Calculated properties

Calculations on intermetallic Ba2PdPt4In3 (space group P-4m2) with r²SCAN yield an occupation n_5s per In atom of 1.4, an occupied In 5s band center relative to the Fermi level of -5.81 eV, an occupation n_5p per In atom of 2.1 and an occupied In 5p band center relative to the Fermi level of -3.08 eV.